SiC (space group F-43m), Sc on Si's site at the C core of the Lomer edge dislocation, Burgers vector 1/2⟨110⟩, line along ⟨110⟩, glide plane (001), core structure: 5/7 ring, one defect per 12.3 Å of line; r²SCAN (remark: not checked against measurements; the crystal between the cell's cores is strongly sheared); charge transition level ε(0/-1) in the bulk, relative to the VBM 0.31 eV